Calculated properties

formula	case	functional	remark	manganese-55 quadrupolar coupling constant [MHz]
wurtzite gallium nitride	Zn-Mn pair (ZnGa–MnGa), charge +1, spin 1, about Cs symmetry, nucleus: Mn with 4 N at 1.75 to 1.83 Å, part of the defect and with the most spin	PBEsol on HSE06 geometries	not checked against measurements	7.33